First-principles data

r²SCAN predicts that YSc₂Rh (#62) has a maximum on-site magnetic moment of 0.08 μB, a saturation magnetisation μ_0M_s of 0.07 T and an absolute spin polarisation at the Fermi level of 11 %.
r²SCAN predicts that Sr₂ScMoO₆ (#14) has a maximum on-site magnetic moment of 0.52 μB, a saturation magnetisation μ_0M_s of 0.09 T, an absolute spin polarisation at the Fermi level of 100 % and an energy by which FM order is favored over the best competing order of 6 meV per magnetic atom.